DFT results

formula	symmetry	system	functional	result
Pb3Mo15Se19	P21/m	-	DFT (r2SCAN)	rigidity modulus 22 GPa; Young's modulus (Y) 55 GPa
PtZn₄	No. 87	(101) surface plane	DFT (r2SCAN)	surface energy γ 1.22 J/m^2
LaSb3Te6	P21/m	-	G0W0@r2SCAN (with r2SCAN's spin-orbit coupling added)	calculated G0W0+SOC direct band gap 0.86 eV; calculated offset of the smallest direct gap above the band gap in G0W0 with SOC 0.16 eV
Li₃Mg₅GeSb₃	No. 160	neutral magnesium vacancy (V_{Mg}), at the Mg-rich extreme	DFT (r2SCAN)	formation energy 1.93 eV